First-principles data

HSE06 on r2SCAN+rVV10 geometries gives ZrO2 (Pca2₁) ((101) film at +3% biaxial strain, uniform polarization reversal with the polar and spacer layers swapping roles) a calculated E_g (at the transition state) of 5.62 eV.
HSE06 on r2SCAN+rVV10 geometries predicts that polar o-phase (Pca21) ZrO2 containing uncompensated O vacancies at a site concentration of 3.12% ((111) film at 0% biaxial strain, Zr32O62 cell, uniform polarization reversal through the tetragonal structure) has a calculated E_g (at the transition state) of 1.99 eV.
HSE06 on r2SCAN+rVV10 geometries gives wurtzite Al0.75Sc0.25N with Si on 8.33% of the cation sites and C on 8.33% of the anion sites (stress-free, one quasi-random Al32Sc12Si4C4N44 cell, lowest unconstrained path found for polarization reversal in 48 formula units) a calculated E_g (at the transition state) of 3.31 eV.
HSE06 on r2SCAN+rVV10 geometries gives polar orthorhombic (Pca21) ZrO2 with La on 3.12% of the cation sites and Cl on 1.56% of the anion sites (stress-free, one quasi-random Zr31LaO63Cl cell, uniform polarization reversal with oxygen crossing the cation planes, through Pbcm) a calculated E_g (at the transition state) of 5.23 eV.
HSE06 on r2SCAN+rVV10 geometries predicts that an anatase TiO2 supercell of 16 formula units with 1 Sb substituting for Ti and 1 N for O (lowest arrangement found, stress-free, space group Pm) (remark: not checked against measurements) has a calculated E_g of 3.08 eV.
LDA predicts that layered hexagonal (held flat) GaN with Mg on 6.25% of the cation sites and Mo on 2.08% of the cation sites (stress-free, one quasi-random Ga44Mg3MoN48 cell) (remark: the same calculation in HSE06 missed its lab check) has a calculated E_g (counting any defect levels) of 0.99 eV.
HSE06 on r2SCAN+rVV10 geometries gives polar o-ZrO2 co-doped on the cation sublattice with Y (6.25%) and W (3.12%) (stress-free, one quasi-random Zr29Y2WO64 cell) (remark: not checked against measurements) a calculated E_g (counting any defect levels) of 4.01 eV.
r2SCAN+rVV10 gives rutile TiO2 with 1 Sc for Ti and 1 V for Ti in 16 formula units (lowest arrangement found, stress-free, space group Cm) (remark: not checked against measurements) a calculated E_g of 1.98 eV.
LDA gives layered hexagonal (held flat) Al0.75Sc0.25N with Mg on 8.33% of the cation sites and Zr on 8.33% of the cation sites (stress-free, one quasi-random Al28Sc12Zr4Mg4N48 cell) (remark: the same calculation in HSE06 missed its lab check) a calculated E_g (counting any defect levels) of 1.27 eV.
rev-vdW-DF2 predicts that polar α-In2Se3-type monolayer Al2Se3 covered with a monolayer of SnS2 (1×1 on 1×1 cells, the polar layer strained to fit, the polar layer's dipole towards SnS2, which lies on its fourfold side) (remark: not checked against measurements; rough, as the gap is nearly or fully closed; a negative gap means that bands overlap) has a calculated E_g of -0.01 eV.
HSE06 on r2SCAN+rVV10 geometries predicts that antipolar o-HfO2 (Pbca) with 6.25% K cation substitution compensated by 4.69% vacancies on the O sublattice (stress-free, one quasi-random Hf30K2O61 cell) (remark: not checked against measurements) has a calculated E_g (counting any defect levels) of 5.47 eV.
r2SCAN+rVV10 predicts that a (110)-stacked superlattice of perovskite-structured SrTiO3 and SrZrO3 (3 and 1 cation planes in turn, stress-free, space group P21) (remark: not checked against measurements) has a calculated E_g of 2.71 eV.
HSE06 on r2SCAN+rVV10 geometries predicts that Pca2₁ Hf0.5Zr0.5O2 with 6.25% Mg on cation sites, compensated by vacancies on 3.12% of O sites (clamped to the polar phase's (001) plane at -2% biaxial strain, in its own lowest orientation, one quasi-random Hf15Zr15Mg2O62 cell) (remark: not checked against measurements) has a calculated E_g (counting any defect levels) of 5.37 eV.
HSE06 on r2SCAN+rVV10 geometries gives Pca2₁ Hf0.5Zr0.5O2 with 3.12% Ba on cation sites, compensated by vacancies on 1.56% of O sites ((001) film at +2% biaxial strain, one quasi-random Zr16Hf15BaO63 cell, uniform polarization reversal with oxygen crossing the cation planes, through Pbcm) a calculated E_g (at the transition state) of 4.68 eV.
GGA-PBEsol predicts that polar orthorhombic HfO2 with Ti substituting for 12.5% of the cations (clamped to the polar phase's (111) plane at -2% biaxial strain, in its own lowest orientation, one quasi-random Hf28Ti4O64 cell) (remark: not checked against measurements) has a calculated E_g (counting any defect levels) of 3.01 eV.
HSE06 on r2SCAN+rVV10 geometries gives a perovskite (BaTiO3)_8 cell with Gd occupying 2 of the Ba positions and 1 more left vacant (lowest arrangement found, stress-free, space group P4mm) (remark: not checked against measurements; functionals give different forms of the perovskite cell; 4f levels left out) a calculated E_g of 3.49 eV.
HSE06 on r2SCAN+rVV10 geometries gives anatase TiO2 with 1 W for Ti and 2 N for O in 16 formula units (lowest arrangement found, stress-free, space group Pm) (remark: not checked against measurements) a calculated E_g of 3.13 eV.
HSE gives layer-doped Pca21 ZrO2 (Al cation fraction 6.25%, adjacent cation planes parallel to the ab plane filled in succession, charge compensated by vacancies on 1.56% of the O sublattice) (stress-free, Zr30Al2O63 cell) (remark: not checked against measurements) a calculated E_g (counting any defect levels) of 5.51 eV.
HSE06 on r2SCAN+rVV10 geometries predicts that polar orthorhombic (Pca21) Hf0.5Zr0.5O2 with Eu on 6.25% of the cation sites and compensating vacancies on 1.56% of the O sites (stress-free, one quasi-random Hf15Zr15Eu2O63 cell) (remark: not checked against measurements; 4f levels left out) has a calculated E_g (counting any defect levels) of 4.87 eV.
HSE06 on r2SCAN+rVV10 geometries gives Pca2₁ ZrO2 with 6.25% Sr on cation sites, compensated by vacancies on 3.12% of O sites ((111) film at 0% biaxial strain, one quasi-random Zr30Sr2O62 cell, lowest unconstrained path found for polarization reversal in 32 formula units) a calculated E_g (at the transition state) of 5.16 eV.
LDA predicts that wurtzite GaN co-doped with Mg (16.7% of cation sites) and Ti (16.7% of cation sites) ((0001) film at +2% biaxial strain, one quasi-random Ga32Mg8Ti8N48 cell) (remark: the same calculation in HSE06 missed its lab check) has a calculated E_g (counting any defect levels) of 1.61 eV.
HSE06 on r2SCAN+rVV10 geometries predicts that NaCl-type AlN with 4.17% In and 4.17% La substitution on the cation sublattice (stress-free, one quasi-random Al44In2La2N48 cell) (remark: this method missed its lab check) has a calculated E_g (counting any defect levels) of 4.86 eV.
HSE06 on r2SCAN+rVV10 geometries predicts that wurtzite AlN co-doped with In (16.7% of cation sites) and La (16.7% of cation sites) (stress-free, one quasi-random Al32In8La8N48 cell) (remark: this method missed its lab check) has a calculated E_g (counting any defect levels) of 2.81 eV.
HSE06 on r2SCAN+rVV10 geometries gives α-PbO2-type TiO2 with 4 Mg for Ti and 8 Sb for Ti in 12 formula units (lowest arrangement found, stress-free, space group P-1) (remark: not checked against measurements; the α-PbO2-type cell's phonons weren't tested) a calculated E_g of 2.98 eV.